Computed values

Si₂Ge-back-bonded Ge dangling bond near the interface of SiO$_2$ with strain-free Si$_{0.5}$Ge$_{0.5}$(001), 0.5 Å into the Si0.5Ge0.5 from interface 2, total charge 0, reaction: Ge• + HCl → Ge-Cl + H | r²SCAN (remark: one path at one site in one model; a route with other bond changes is lower; the released atom ends up bonded, not free; only H's modes are counted; not checked against measurements) | ZPE correction to the forward barrier (H): -0.130 eV | ZPE(TS) − ZPE(initial state), D isotope: -0.092 eV | ZPE correction to the reverse activation energy (H): -0.147 eV | ΔE$_{ZPE}$,rev (D): -0.104 eV | ZPE correction to the reaction energy (H): 0.016 eV | zero-point energy correction to the reaction energy, with deuterium: 0.012 eV
PdSi (Pnma, orthorhombic), isolated 1.21 nm thick (010) slab, 7-atomic-layer film with current flowing along [001] at 300 K | PBEsol + non-self-consistent spin-orbit coupling on rescaled r2SCAN geometries (remark: not checked against measurements) | ballistic conductance per unit width for a Fermi level shift of -0.2 eV: 4.89 G₀/nm | ballistic conductance per unit width for a Fermi level shift of -0.1 eV: 5.72 G₀/nm | ballistic conductance per unit width for a Fermi level shift of +0.1 eV: 5.68 G₀/nm | ballistic conductance per unit width for a Fermi level shift of +0.2 eV: 5.69 G₀/nm
silicon monovacancy near the interface of Si$_3$N$_4$ with the (111) face of silicon, Si side of interface 1, 0.7 Å in, 1×N + 3×Si bonding | r²SCAN (remark: one site in one model; the defect moves or rebonds away from this site; includes a wider rearrangement of the stack; the same calculation in HSE06 missed its lab check) | E(+2/+1) − E$_V$, with E$_V$ of Si: 0.12 eV
otherwise H-covered Si(110), band of the Ge-H stretch of GeH bonded to Ge and two Si (one mode per cell) at the reacting site after the step PH3(g) → PH2* + H* (at two bonded surface atoms (bare Ge and bare Ge)), 1.3 nm² cell | PBEsol (remark: the product may have lower forms) | wave number (harmonic): 2002 1/cm
CdF$_2$ (111), ligand transfer F* + BCl3 → Cl* + BFCl2, which hands Cl to a top Cd atom (originally bonded to 7 F), 1.50 nm^2 surface supercell | ωB97M-V//r2SCAN+rVV10 (remark: r2SCAN+rVV10 missed its lab check on barriers; a barrierless path may exist; the saddle may be that of another motion) | intrinsic activation energy (relative to the adsorbed reactant): 0.17 eV | TS energy relative to separated reactants: -1.39 eV | reverse reaction barrier with the products still adsorbed: 0.30 eV
HfO$_2$ on (001) silicon, Si atom (bonded to 3 Si at 2.31 to 2.36 Å and 1 Sb at 2.62 Å; bonded to the added Sb; 2.0 Å into the Si from the interface) at a Si dangling bond (backed by two Si and one O) with Sb in place of the Si (charge 0; 0.1 Å into the Si from the interface) in a stack | r2SCAN ΔSCF on HSE06 geometries (remark: atoms' shifts narrowly missed their lab check; one small model of the interface; the frozen core made Si's shifts 12% too large in test molecules) | ΔE$_B$(Si 2p) relative to the same atom in the defect-free system: 0.12 eV
P on S's site in free-standing monolayer MoS2 (2H) under 2% biaxial tension | r2SCAN+rVV10+SOC (remark: such values missed their lab check) | (0/+) charge transition level above the VBM: -0.29 eV | (0/+) charge transition level below the CBM: 1.58 eV | (+1/0) charge transition level relative to the vacuum level: -6.30 eV | (-/0) charge transition level above the VBM: 0.51 eV | (-/0) charge transition level below the CBM: 0.78 eV | (0/-1) charge transition level relative to the vacuum level: -5.50 eV
a-InZnO (In:Zn = 2:1), O atom (bonded to 2 In and 2 Zn; 3.79 Å from the defect) at an O vacancy (charge 0; the missing O was bonded to 3 In and 1 Zn; nearest metals Zn at 1.8 Å, In at 1.8 Å, In at 2.5 Å, In at 2.7 Å and Zn at 3.8 Å) | r²SCAN (remark: not checked against measurements; a learned potential made the glass; with the core hole its sign may differ) | initial-state O 1s core-level shift (CLS) from the mean O binding energy in the defect-free film: 0.01 eV | defect-induced initial-state shift in the O 1s binding energy of the same atom: -0.01 eV
wurtzite ZnO (P63mc), Cu on Zn's site next to Li on Zn's site, charge -1, spin 1/2, about Cs symmetry, nucleus: O with 3 Zn at 1.96 to 1.97 Å and 1 Cu at 2.01 Å, 2.01 Å from the atom with the most spin, mean of 2 alike | r2SCAN on HSE06 geometries | Voronoi spin population of the atom: 0.043 electrons
wurtzite AlN, Sc–Ge complex (Sc$_{\mathrm{Al}}$–Ge$_{\mathrm{Al}}$), charge 0, spin 1/2, about C1 symmetry, nucleus: Ge with 4 N at 1.89 to 1.97 Å, part of the defect and with the most spin | r2SCAN on HSE06 geometries (remark: this charge is never the stable one; the isotropic part lacks core polarization) | isotropic ⁷³Ge hyperfine constant: -168 MHz | ⁷³Ge axial hyperfine parameter b (defined by A∥ = a + 2b): -9.84 MHz
O_i near the SiO$_2$/Si(001) interface in model 2, 0.1 Å into the Si from interface 1, bonded to 2 Si at charge 0 | HISS (remark: one site in one model; shallow levels aren't counted) | Fermi-level-independent charge state within the band gap of Si: 0.00 e
cubic diamond (C), Li substitutional (Li$_{\mathrm{C}}$), charge -1, spin 1, about Cs symmetry, nucleus: Li with 6 C at 1.68 to 2.45 Å, part of the defect, 1.81 Å from the atom with the most spin | HSE06 | ⁷Li isotropic hyperfine coupling constant: -1.99 MHz | axial component b of the ⁷Li hyperfine tensor (A∥ = A$_{iso}$ + 2b): -3.18 MHz | nuclear quadrupole coupling constant of lithium-7: 0.64 MHz | asymmetry parameter η: 0.15 | Voronoi spin population of the atom: 0.192 electrons | atomic s spin population ρ$_s$ (PAW sphere): 0.001 electrons
ordered Ga$_{0.75}$Al$_{0.25}$P (P-43m, cubic), I-for-P substitution (I$_{\mathrm{P}}$), chemically ordered alloy | HSE06 (remark: may be too deep; a charge may not be stable; a less sure level) | (+/2+) charge transition level above the VBM: 1.75 eV | (+/2+) charge transition level below the CBM: 0.54 eV | (0/+) charge transition level above the VBM: 1.83 eV | (0/+) charge transition level below the CBM: 0.46 eV
layered hexagonal Al$_{0.75}$Sc$_{0.25}$N alloyed with Mg and Zr (2.08% and 2.08% of the cation sublattice, respectively), flat layers imposed, stress-free, Al$_{34}$Sc$_{12}$ZrMgN$_{48}$ SQS supercell, one configuration | LDA (remark: not checked against measurements) | energy difference from the wurtzite phase, E − E$_{wurtzite}$: 58.6 meV per formula unit
tetragonal (P42/nmc) HfO2 with Ti on 12.5% of the cation sites, clamped to the polar phase's (001) plane at +2% biaxial strain, in its own lowest orientation, one quasi-random Hf28Ti4O64 cell | PBEsol (remark: the same calculation in r2SCAN+rVV10 missed its lab check; the tetragonal cell is distorted, and is tetragonal only on average) | relative energy with respect to the ferroelectric Pca2_1 film: 10.0 meV per formula unit
the product complex of the gas-phase protolysis Ir(Me-amd)(CO)2 + HCOOH → Ir(HCOO)(CO)2 + HMe-amd, singlet; HMe-amd: N,N'-dimethylacetamidine, Me-amd: N,N'-dimethylacetamidinate | ωB97X-D3(BJ) | H–N distance (bond formed in the reaction): 1.02 Å | Mayer bond index of the H-N bond that the reaction creates: 0.91
W adatom on pseudomorphic 2 ML Mo/Ta(110) | RPBE (remark: not checked against measurements; the added element's arrangement is assumed) | activation energy for adatom hopping along the easiest direction: 0.786 eV
clean InN(0001)-2×2 with In adatoms, neutral Zn atom on In's site, 1.30 nm² cell | rev-vdW-DF2//r2SCAN+rVV10 (remark: r2SCAN+rVV10 missed its lab check; the polar slab has an unscreened field; the reference's carrier lies at the surface, so it depends on that one's depth) | segregation energy from the fifth atomic layer to an adatom's place (negative if favourable): -0.16 eV
rutile TiO$_2$ (P4$_2$/mnm, tetragonal), Rh-for-Ti substitution (Rh$_{\mathrm{Ti}}$), charge +2, spin 3/2, about C2 symmetry, nucleus: Ti with 6 O at 1.80 to 2.19 Å, 3.07 Å from the atom with the most spin, mean of 2 alike | HSE06 (remark: hardly checked against measurements for such a metal; the ground state is unsure) | ⁴⁷Ti isotropic hyperfine coupling constant: -2.15 MHz | ⁴⁷Ti anisotropic hyperfine coupling b (A∥ = a + 2b): -0.58 MHz
Pd$_2$Si (P-62m, hexagonal), vacancy-mediated Sc diffusion, substitutional on the Pd site, paired with V_Pd | optB86b-vdW on r2SCAN geometries (remark: not checked against measurements; activation energies built on it missed their lab check) | migration energy in the (001) plane: 1.29 eV | E$_m$ (3D), upper bound: 1.93 eV | peak energy of the highest impurity–vacancy exchange step, measured from the most strongly bound impurity–vacancy pair: 1.16 eV
Ru (P6$_3$/mmc, hexagonal), (0001) cleavage through a layer of substitutional Ag on Ru sites, 3.95 Ag atoms/nm² (1 per 4 primitive surface cells), charge-neutral supercell, cleaved between atomic layers 2.13 Å apart | r²SCAN | rigid decohesion energy at an opening of 2.2 Å: 4.521 J/m^2 | unrelaxed cleavage energy at full separation: 4.941 J/m^2
beta-Si$_3$N$_4$, Rh-for-Si substitution (Rh$_{\mathrm{Si}}$), charge -2, spin 3/2, about Cs symmetry, nucleus: N with 2 Si at 1.64 Å and 1 Rh at 2.04 Å, 2.04 Å from the atom with the most spin, mean of 2 alike | PBEsol on HSE06 geometries | isotropic part of the nitrogen-14 hyperfine tensor: 5.03 MHz | ¹⁴N dipolar HFCC A$_{dip}$ (A∥ = A$_{iso}$ + 2A_dip): 1.57 MHz | ¹⁴N quadrupole coupling constant e²qQ/h: -1.43 MHz | Voronoi spin population of the atom: 0.159 electrons
amorphous In-Ga-Zn-O (In:Ga:Zn = 2:1:3), Zn atom (bonded to 3 O; to 4 O without the defect; 2.57 Å from the defect) at an O vacancy (charge +2; the missing O was bonded to 1 Ga and 3 Zn; nearest metals Zn at 2.2 Å, Ga at 2.2 Å, Zn at 2.2 Å, Zn at 2.6 Å and Ga at 3.2 Å) | r²SCAN (remark: not checked against measurements; a learned potential made the glass; includes a lasting rearrangement of the glass; without the cell's charged background, about 0.2 eV higher per unit of positive charge; with the core hole its sign may differ) | initial-state Zn 1s core-level shift (CLS) from the mean Zn binding energy in the defect-free film: 1.13 eV | defect-induced initial-state shift in the Zn 1s binding energy of the same atom: 0.90 eV
HfC (Fm-3m, cubic), vacancy-mediated Ni diffusion, substitutional on the C site, paired with V_C | optB86b-vdW on r2SCAN geometries (remark: not checked against measurements; activation energies built on it missed their lab check) | barrier to long-range 3D migration: 3.14 eV | peak energy of the highest impurity–vacancy exchange step, measured from the most strongly bound impurity–vacancy pair: 1.36 eV